compound, space group, theory, elastic constant (C11) [GPa], elastic constant (C12) [GPa], elastic constant (C13) [GPa], elastic constant (C33) [GPa], elastic constant (C44) [GPa], elastic constant (C14) [GPa]
MnNi4Al3, R-3m, r²SCAN, 308, 121, 81.9, 344, 56.1, -55.1